First-principles data

compound; symmetry; case; method; remark; result; experimental value
MgMnN2; I-42d; (110) surface, 4.8 Å film; DFT (PBEsol); doubtful; near-Fermi-level density of states (DOS, window half-width ≈ 0.2 eV) 0.580 states/eV per atom; -
trigonal Pb3STe2; P-3m1; (10-10) facet, 7.8 Å film; DFT (PBEsol); -; ionisation energy 4.69 eV; -
trigonal Cd2MgSeTe2; P3m1; (11-20) facet, 4.5 Å film; HSE06@PBE; -; electron affinity 3.12 eV; -
BiSbTe3; -; 2D sheet; DFT (PBE); -; "cell parameter a 4.366 angstrom; lattice parameter b 7.575 angstrom; vertical distance between the top and bottom atoms 7.509 angstrom"; -
triclinic ordered Si0.5Ge1.5N2O; P1; -; DFT (PBEsol); -; "cell parameter a 5.058 angstrom; lattice parameter b 5.430 angstrom; unit-cell edge length c 5.435 angstrom"; -
triclinic ordered Sn0.25Si1.25Ge0.5C; P1; -; optB88-vdW; -; near-Fermi-level density of states (DOS, window half-width ≈ 0.4 eV) 0.090 states/eV per atom; -
R8 Si; R-3; (10-11) facet, 19.6 Å film, hydrogen-capped; DFT (PBE); -; calculated E_g 0.00 eV; bulk Si (diamond-type): band gap 1.1 eV (indirect)
CsCl-type IrY; -; (110) facet, 14.3 Å film; DFT-LDA; doubtful; near-Fermi-level density of states (DOS, window half-width ≈ 0.2 eV) 0.588 states/eV per atom; -